Computed values

Q: What does transition-state theory on HSE06-D3(BJ)//r²SCAN+rVV10 give for tricarbonyl(trimethylenemethane)ruthenium adsorbed on a full inhibitor layer of butanethiol (bound by BuSH + F* → C4H9S* + HF; 4.2 per nm²) on a-HfO2 surface covered with fluorine at 6.7 atoms/nm² (1.19 nm² cell) (remark: not checked against measurements; one patch of a glass that a learned potential made; the slab has a lower form; with estimated vibrations)?
A: The activation energy for molecular desorption from the Arrhenius equation at 250 °C is 0.57 eV, the decadic logarithm of the molecular desorption rate constant in s⁻¹ at 150 °C is 10.7, the decadic logarithm of the molecular desorption rate constant in s⁻¹ at 250 °C is 12.0 and the decadic logarithm of the molecular desorption rate constant in s⁻¹ at 350 °C is 12.9.

Task: estimate the transition-state theory on optB88-vdW//r²SCAN+rVV10 result for MoOCl4 adsorbed on a full inhibitor layer of aniline (bound by aniline → C6H6N* + ½ H2; 2.7 per nm²) on clean (110) facet of W (1.48 nm² cell) (remark: not checked against measurements; the inhibitors move aside, over an unknown barrier; with estimated vibrations).
Answer: activation energy for molecular desorption from the Arrhenius equation at 400 °C 2.90 eV, decadic logarithm of the molecular desorption rate constant in s⁻¹ at 250 °C -10.0, decadic logarithm of the molecular desorption rate constant in s⁻¹ at 400 °C -3.7 and decadic logarithm of the molecular desorption rate constant in s⁻¹ at 550 °C 0.2

Task: estimate the transition-state theory on rev-vdW-DF2//r²SCAN+rVV10 result for bis(cyclopentadienyl)nickel adsorbed on amorphous SiO2 with 4.1 OH/nm² (1.45 nm² cell) (remark: not checked against measurements; one patch of a glass that a learned potential made; the slab has a lower form).
Answer: activation energy for molecular desorption from the Arrhenius equation at 250 °C 0.65 eV, decadic logarithm of the molecular desorption rate constant in s⁻¹ at 150 °C 8.5, decadic logarithm of the molecular desorption rate constant in s⁻¹ at 250 °C 10.0, decadic logarithm of the molecular desorption rate constant in s⁻¹ at 350 °C 11.0 and decadic logarithm of the molecular desorption rate constant in s⁻¹ at 450 °C 11.7

Task: estimate the transition-state theory on optB88-vdW//r²SCAN+rVV10 result for bis(ethylcyclopentadienyl)ruthenium adsorbed on a full inhibitor layer of FC6H4NH2 (bound by FC6H4NH2 → C6H5NF* + ½ H2; 2.5 per nm²) on clean (0001) facet of Ru (1.57 nm² cell) (remark: not checked against measurements; with estimated vibrations).
Answer: activation energy for molecular desorption from the Arrhenius equation at 250 °C 0.89 eV, decadic logarithm of the molecular desorption rate constant in s⁻¹ at 150 °C 7.6, decadic logarithm of the molecular desorption rate constant in s⁻¹ at 250 °C 9.6 and decadic logarithm of the molecular desorption rate constant in s⁻¹ at 350 °C 11.0